Simulation summary

formula & space group & functional & result \\
\hline
YAcSe2 & R3m & r2SCAN & net magnetic moment μ 0.00 μB per atom \\
LiGaSi2O6 & C2/c & r2SCAN & heat of formation -2.71 eV/atom \\